DFT results

a-SiOC (9 at.% C, H-free, Si42C10O64 supercell), one CH4 molecule, transition state at the bottleneck of one cell, in a ring of 12 Si, 1 C and 11 O atoms, centered 2.7 Å from the nearest atom of the unperturbed glass, shortest contact H–O 2.16 Å by r2SCAN+rVV10 (remark: the glass is a bond-switching model) => harmonic wavenumber ν̃ of the 13th highest guest mode in a rigid glass matrix 130 cm^-1
Si4O5N2 glass, one HCl molecule, transition state at the bottleneck of one cell, in a ring of 7 Si, 1 N and 6 O atoms, centered 2.02 Å from the nearest atom of the unperturbed glass, shortest contact H–O 2.05 Å by r2SCAN+rVV10 (remark: a learned potential made the glass; for the intact gas, which may also react with the glass) => highest harmonic frequency from the guest-only partial Hessian 2860 cm^-1, 2nd highest harmonic normal-mode frequency of the gas species with the glass network fixed 690 cm^-1, 3rd highest harmonic frequency from the guest-only partial Hessian 470 cm^-1, harmonic wavenumber ν̃ of the 4th highest guest mode in a rigid glass matrix 310 cm^-1, harmonic wavenumber ν̃ of the 5th highest guest mode in a rigid glass matrix 230 cm^-1
porous organosilicate glass (SiCOH) with a CH3:Si ratio of 2:3 (Si27C18O45H54 model), one Xe atom, static geometry at the minimum-energy site of one simulation cell, centre 3.01 Å from the closest atom of the guest-free glass, closest contact Xe···H = 3.25 Å by r2SCAN+rVV10 (remark: the glass is a bond-switching model) => highest harmonic frequency from the guest-only partial Hessian 40 cm^-1, 2nd highest harmonic normal-mode frequency of the gas species with the glass network fixed 40 cm^-1, 3rd highest harmonic frequency from the guest-only partial Hessian 20 cm^-1
HfO2 glass, one He atom, at the transition state in the bottleneck of one simulation cell, within a ring of 3 Hf and 3 O, centered 1.62 Å from the nearest atom of the unperturbed glass, shortest contact He···O 1.94 Å by r2SCAN+rVV10 (remark: a learned potential made the glass) => highest harmonic frequency from the guest-only partial Hessian 870 cm^-1, 2nd highest harmonic normal-mode frequency of the gas species with the glass network fixed 740 cm^-1
hydrogenated amorphous silicon, with 10% H (modelled as H12Si108), one CO2 molecule, at one cell's bottleneck, in a ring of 16 Si atoms, centred 1.52 Å from the nearest atom of the undisturbed glass, closest contact C to H 1.97 Å, at the transition state by r2SCAN+rVV10 (remark: a learned potential made the glass; for the intact gas, which may also react with the glass) => harmonic wavenumber ν̃ of the 7th highest guest mode in a rigid glass matrix 170 cm^-1, harmonic wavenumber ν̃ of the 8th highest guest mode in a rigid glass matrix 130 cm^-1
a-SiC:H (42 at.% H, Si40C44H60), one Ar atom, static geometry at the minimum-energy site of one simulation cell, centre 2.85 Å from the closest atom of the guest-free glass, closest contact Ar···H = 2.86 Å by r2SCAN+rVV10 (remark: the glass is a bond-switching model) => highest harmonic frequency from the guest-only partial Hessian 60 cm^-1, 2nd highest harmonic normal-mode frequency of the gas species with the glass network fixed 50 cm^-1, 3rd highest harmonic frequency from the guest-only partial Hessian 30 cm^-1
Si32P4O74 supercell representing PSG with Si/P = 8, one Cl2 molecule, static geometry at the minimum-energy site of one simulation cell, centre 3.14 Å from the closest atom of the guest-free glass, closest contact Cl···O = 2.94 Å by r2SCAN+rVV10 (remark: the glass is a bond-switching model) => highest harmonic frequency from the guest-only partial Hessian 540 cm^-1, 2nd highest harmonic normal-mode frequency of the gas species with the glass network fixed 110 cm^-1, 3rd highest harmonic frequency from the guest-only partial Hessian 100 cm^-1, harmonic wavenumber ν̃ of the 4th highest guest mode in a rigid glass matrix 70 cm^-1, harmonic wavenumber ν̃ of the 5th highest guest mode in a rigid glass matrix 70 cm^-1, harmonic wavenumber ν̃ of the 6th highest guest mode in a rigid glass matrix 50 cm^-1
a-SiO2 (normal density, bond-switching model), one triplet O2 molecule, at one cell's bottleneck, in a ring of 7 Si and 7 O atoms, centred 2.44 Å from the nearest atom of the undisturbed glass, closest contact O to O 2.51 Å, at the transition state by r2SCAN+rVV10 (remark: the glass is a bond-switching model; the search can miss sites where the gas takes an electron or reacts) => highest harmonic frequency from the guest-only partial Hessian 1620 cm^-1, 2nd highest harmonic normal-mode frequency of the gas species with the glass network fixed 250 cm^-1, 3rd highest harmonic frequency from the guest-only partial Hessian 200 cm^-1, harmonic wavenumber ν̃ of the 4th highest guest mode in a rigid glass matrix 190 cm^-1, harmonic wavenumber ν̃ of the 5th highest guest mode in a rigid glass matrix 160 cm^-1